Computed values

formula  symmetry  system  functional  remark  result
SnSi3O8  No. 115  -  PBEsol+D3(BJ)  -  effective mass of electrons 1.04 m₀
MgPdGa  -  (10-10) film, about 8 Å thick (on the ordered crystal's own axes)  HSE06 hybrid DFT  -  calculated band gap 0.00 eV
TiMo2AlC2  P63/mmc  Pb substituting for Mo, 1 in 16  r2SCAN+SOC  doubtful: it includes the strain energy of another functional's geometry  substitution energy 5.49 eV
Co3PtPd  No. 160  -  r2SCAN meta-GGA  -  V/N 12.8 Å3/atom
SrCa2Zn2  No. 65  (100) facet, 8.8 Å film  PET-OMAD-S (machine-learned potential)  -  surface energy per unit area 0.53 J/m^2
ScCuAg4  No. 160  -  r2SCAN meta-GGA  -  heat of formation -0.06 eV/atom
Hf4InGaN2  No. 187  (11-20) facet, 8.0 Å film  DFT (PBEsol)  -  electron work function 3.46 eV
monoclinic wolframite-type copper tungstate  -  (010) facet, 5.5 Å film  PBEsol+SOC  not the ground state; doubtful: it includes the strain energy of another functional's geometry  surface energy per unit area 0.32 J/m^2
LiAg3Br4  No. 121  neutral vacant Ag site (Va_Ag) (site 2 of 2), 32-atom cell  r2SCAN meta-GGA  -  mean radial displacement of the defect's first coordination shell (positive outward) -0.154 angstrom; displacement d_max of the most displaced host atom 0.214 angstrom
IrNi3  No. 123  (110) facet, 11.0 Å film  DFT (PBEsol)  -  surface energy per unit area 2.75 J/m^2
Mg4Cu2Zn  R-3m  -  PET-OMAD-S (machine-learned potential)  without LO-TO splitting  top zone-centre optical mode 276 1/cm
ferric oxide (Fe2O3)  No. 167  (10-11) facet, 5.8 Å film  DFT (PBEsol)  -  D(E) averaged from about 0.2 eV below to about 0.2 eV above EF 0.782 states/eV per atom; near-EF spin polarization -48.97 %; largest atomic spin magnetic moment 2.416 Bohr magnetons